Computed values

Task: estimate the optB88-vdW//rev-vdW-DF2 result for the H adatom on Ni/Si-terminated NiSi(111) at an initial Si adatom coverage of 13.0 nm⁻² (1.16 nm² of surface per periodic cell) (remark: the same calculation in rev-vdW-DF2 missed its lab check on clean surfaces).
Answer: formation energy w.r.t. H2 gas -0.49 eV and change in adsorption energy relative to the clean surface (positive = weaker binding) 0.13 eV

Task: estimate the optB88-vdW//rev-vdW-DF2 result for CH2CHCH2* on CH3C-precovered Ir(111), 3.7 CH3C nm⁻² (1.61 nm² of surface per periodic cell) (remark: the same calculation in rev-vdW-DF2 missed its lab check on clean surfaces).
Answer: formation energy with CH4(g) and H2(g) as reference states 1.95 eV

Task: estimate the RPBE//rev-vdW-DF2 result for SiHOH* on Si-terminated Mo5Si3(110) (remark: the same calculation in rev-vdW-DF2 missed its lab check).
Answer: E_f [H2O(g)/SiH4(g)/H2(g) reference] -1.01 eV

Task: estimate the HSE06 result for interstitial Cl in amorphous In-Zn-O with an In/Zn atomic ratio of 2/1 (where at net charge -1 it sits as a chloride ion forming a 2.61 Å Cl–Zn bond plus 2.69 Å and 2.91 Å Cl–In bonds, electron chemical potential at the CBM, referred to (1/2)Cl2) (remark: a learned potential made the glass; not checked against measurements; one site in one model).
Answer: charged-state formation energy (q = -1) -0.56 eV

Q: What does r²SCAN give for the H2 interstitial in amorphous In-Zn oxide with a cation ratio of In:Zn = 1:2 (mean of sites neighboring voids, εF at the CBM, chemical potential set by H2 gas) (remark: a learned potential made the glass; not checked against measurements)?
A: The formation energy of intact H2 in charge state 0 is 0.26 eV.

Q: What does RPBE//rev-vdW-DF2 give for CH3NC adsorbed on Co(0001) (remark: the same calculation in rev-vdW-DF2 missed its lab check)?
A: The E_f [CH4(g)/NH3(g)/H2(g) reference] is 3.26 eV.

Task: estimate the HISS result for F occupying the oxygen site in underdense a-InGaZnO4 (ρ = 4.75 g cm⁻³) (O site with Ga–O = 1.82 Å and In–O = 2.06, 2.11 Å before defect formation, EF = E_CBM, chemical potentials from ½F2 and ½O2) (remark: a learned potential made the glass; not checked against measurements; one site in one model).
Answer: charged-state formation energy (q = +1) -0.25 eV

Q: What does HSE06 (relaxed in HSE06) give for O_i in a-In-Ga-Zn-O (In:Ga:Zn = 1:3:6) (at a site where it rests at charge 0 as a peroxide ion, with O bonded to Ga at 1.93 Å, Ga at 1.95 Å, and O bonded to Zn at 1.97 Å, Zn at 2.05 Å, Fermi level at the conduction band minimum, against ½O2) (remark: a learned potential made the glass; not checked against measurements, and a related check on crystals missed; one site in one model; includes a lasting rearrangement of the glass)?
A: The charged-state formation energy (q = -1) is -0.16 eV.

Q: What does optB88-vdW//rev-vdW-DF2 give for PH2 adsorbed on Al/Rh-terminated RhAl(110) (remark: the same calculation in rev-vdW-DF2 missed its lab check)?
A: The formation energy with PH3(g) and H2(g) as reference states is -1.59 eV.

Q: What does RPBE//rev-vdW-DF2 give for CH2C(O)CHCC* on Si-terminated CoSi2(111) (remark: the same calculation in rev-vdW-DF2 missed its lab check)?
A: The E_f [CH4(g)/H2O(g)/H2(g) reference] is 8.45 eV.

Q: What does RPBE//rev-vdW-DF2 give for BCl2(ads) on Ni(111) (remark: the same calculation in rev-vdW-DF2 missed its lab check)?
A: The E_f [HCl(g)/BH3(g)/H2(g) reference] is -1.81 eV.

Q: What does optB88-vdW//rev-vdW-DF2 give for MoCl2 adsorbed on Mo(110) with an C precoverage of 5.3 nm⁻² (1.12 nm² of surface per periodic cell) (remark: the same calculation in rev-vdW-DF2 missed its lab check on clean surfaces; the surface itself rearranges; the layer has a lower arrangement that the search missed)?
A: The ΔEf (vs. Mo(s), HCl(g), H2(g)) is -3.31 eV and the change in adsorption energy relative to the clean surface (positive = weaker binding) is -0.22 eV.